PBEsol ΔSCF on r²SCAN+rVV10 geometries predicts that a surface Co atom (bonded to 9 Co, and to Cl of the adsorbate; 0.1 Å above the adsorbate-free surface's top heavy atom; one of 6 alike) beside intact adsorbed MoCl5 on bare Co(0001) (coverage 1.19 per nm²) (remark: its lab check passed, but had no case like this; its calibration, in a metal, may not carry over; at best metastable, as a reacted form is lower; about the mean of a spin-split line) has a Co 2p3/2 core-level binding energy relative to E_F (calibrated against one experimental peak) of 778.11 eV.

RPBE ΔSCF on r²SCAN+rVV10 geometries predicts that a surface Co atom (bonded to 7 Si, and to Br of the adsorbate; 0.5 Å below the adsorbate-free surface's top heavy atom; one of 2 alike) beside reacted Br2 (split into 2 × Br (on Co and Si)) on Si-terminated bare CoSi2(111) surface (outermost trilayer Si-Co-Si) (adsorbed at a surface density of 0.91 × 10¹⁴ per cm²) (remark: its lab check passed, but had no case like this; its calibration, in a metal, may not carry over; other products may be lower) has a Co 2p3/2 core-level binding energy relative to E_F (calibrated against one experimental peak) of 778.29 eV.